First-principles data

GW (G0W0 from r2SCAN) gives the (11-20) surface of ScBN2 (P3m1) (4.6 Å film) a computed lowest direct bandgap of 2.920 eV.

LDA gives Bi substituting for W (site 1 of 3) in Ta3W3Mo (Cm) (1 in 12) (remark: doubtful: it includes the strain energy of another functional's geometry) a substitutional energy of 3.39 eV.

PBEsol gives the (100) surface of SrRhGa3 (I4mm) (6.5 Å film) an E_vac − EF of 3.68 eV.

HSE12 gives a (100) film of Rb2NaMnF6 (approximately 12 Å thick, with Cl on the outermost F sites) an electron affinity χ of 4.26 eV.

MACE-MPA-0 (machine-learned potential) gives Pt substituting for Cu (site 3 of 5) in LaCu10In (Pmmm) (1 in 20) a substitutional energy of -0.93 eV.

AM05 predicts that a (001) film of Ag8Cu (about 11 Å thick ({311} on the underlying cubic axes), with Au for the outermost Ag) has an E_vac − EF of 4.80 eV.

PBEsol predicts that neutral arsenic on the antimony site in InAl3As3Sb (P3m1) (32-atom supercell, referenced to the pure elements) has an E_f of -0.68 eV.

r2SCAN predicts that neutral aluminum on the iridium site in Ir2RhAl3 (P4/mmm) (24-atom supercell, referenced to the pure elements) has an E_f of 2.58 eV.